Compound  Space group  System  Functional  Calculated Eg^dir [eV]  experiment
trigonal WMoSe3Te  P3m1  -2.25% uniaxial strain along [1-100]  PBE+D3(BJ)  1.089  -
cubic LaAlO3  Pm-3m  at 6 GPa  GW (G₀W₀@PBE)  5.017  LaAlO3 (perovskite, R-3c) at ambient pressure: band gap = 5.6 eV
TiSnS4  -  sheet, +1.5% uniaxial strain along a shortest lattice vector  revPBE  0.757  -
orthorhombic GeSiO4  Cmmm  +2.4% uniaxial strain along [001]  PBE0@PBE  5.612  -
trigonal MgF2  P3_121  -  GW (G₀W₀@PBE)  11.32  MgF2 (P42/mnm): optical gap = 11.8 eV (single crystal)
orthorhombic Ga3PAsSb  Imm2  -  revPBE+D3(BJ)  0.451  -
tetragonal SnF2  P4_12_12  +1.6% uniaxial strain along [100], other dimensions held  HSE06 hybrid DFT  4.955  -
hexagonal Ge3Si3N8  P-6  -  DFT-LDA  3.313  -